Calculated properties

With r2SCAN ΔSCF on r2SCAN+rVV10 geometries, we obtain for a surface O atom (bonded to H and 2 Zn; donating an H bond to O; 0.1 Å above the adsorbate-free surface's top heavy atom) beside the adsorbed product of the step O-H* + Ga(NMe2)3 → O-Ga(NMe2)2* + HNMe2 on hydroxylated wurtzite ZnO(0001), with 5.6 bridging OH per nm² (coverage 0.92 per nm²) (remark: its lab check passed, but had no case like this; the slab has an unscreened polarization field; the slab's own field lowers the top's lines by roughly 0.2 eV against the substrate's; the product may have lower forms; less sure, as electrons probably drifted into a level that the hole pulls down) an O 1s core-level binding energy (CLBE, from the surface's pre-adsorption vacuum level, aligned to one measured peak) of 533.51 eV and an O 1s binding energy shift relative to the substrate peak of 0.23 eV.
Calculations on the reaction Sn(OCH3)3* + F* + CH3OH(g) → Sn(OCH3)4* + HF(g) at a top Sn atom (originally bonded to 6 F) on SnF₄ (001) surface (1.65 nm² slab cell) with ωB97M-V//r2SCAN+rVV10 (remark: not checked against measurements; a state may be metastable) yield an energy change on ligand uptake of 0.57 eV.
With HSE06-D3(BJ)//r2SCAN+rVV10, we obtain for the reaction SiH2Cl2(g) → SiHCl2* + H* (dissociative adsorption; SiHCl2 goes to the Sb atom and H to the Si atom) at the two atoms of one dimer (bare Si and bare Sb) on bare silicon (001) wafer surface, 2×1 reconstructed (in-plane supercell area 2.36 nm²) (remark: r2SCAN+rVV10 missed its lab check on barriers; a bare dimer is flat rather than buckled in some state; a lower path may exist; the saddle covers only part of the step) a surface reaction barrier from the adsorbed reactant, E_act of 0.36 eV and a ΔE‡ measured from the infinitely separated reactants of -0.30 eV.
With RPBE on r2SCAN geometries, we obtain for the recoil ejection of Si from the surface of bare 4H-SiC(11-20) (Si atom 0.23 Å below the topmost atom, with 3 Si-C bonds to the surface, recoil along the outward surface normal, 1.07 nm² cell, 0 K) (remark: not checked against measurements) a rigid dissociation energy for loss of neutral Si (no atoms relaxed) of 10.21 eV.
Calculations on the reaction Al(Cp)* → Al* + (Cp)* on Al/Cu-terminated η2-CuAl(001) (axes b < c < a) with r2SCAN+rVV10//rev-vdW-DF2 (remark: the same calculation in rev-vdW-DF2 missed its lab check; only an estimate, as no saddle converged) yield an E_TS − E_IS, with the adsorbed reactant as initial state of 0.07 eV and an E_TS relative to the gas-phase reactant of -1.32 eV.
With DD-r2SCAN, we obtain for a pair made of a substitutional germanium atom and a fluorine interstitial defect in diamond cubic silicon in Fd3̄m (spin-polarized, total moment 1 μB at charge state 0 and 0 μB at charge state -1, not the lowest-energy structure but a metastable one at charge state 0) (remark: one charge is never the lowest (negative U); the pair isn't bound at some charges; such values missed their lab check) a ħΩ (charge 0, 0/-1 configuration coordinate) of 25 meV, a structural relaxation energy of the q = -1 state from the atomic positions of the q = 0 state of 0.17 eV, a Huang–Rhys factor in charge state -1, starting from the geometry of charge state 0 of 5.3, a ħΩ (charge -1, 0/-1 configuration coordinate) of 32 meV and a FWHM at 0 K of the luminescence from electron capture by a centre of charge 0 of 0.19 eV.
With r2SCAN+rVV10, we obtain for the band of the B-F stretch of F bonded to B and Mo (one mode per cell) at the reacting site before the step F* + BF2* → BF3 (earlier: BF3 dissociates at its bond to F) on bare Mo(110) (1.1 nm² cell) a ⟨d⟩ of the stretching bonds of 1.390 Å and a longitudinal interatomic force constant (Cartesian IFC) of the bond of 20.2 eV/Å².
Calculations on the reaction H(g) → H(surface) on Ge(110) with a full top-site H termination (one H per top Ge atom) after adsorbing 8.8 H per nm² (1.36 nm² slab cell) with r2SCAN+rVV10 (remark: this method missed its lab check on metals; a rebuilt layer, which a real surface needn't reach) yield a mean ΔE_rxn from zero up to this coverage of -2.14 eV.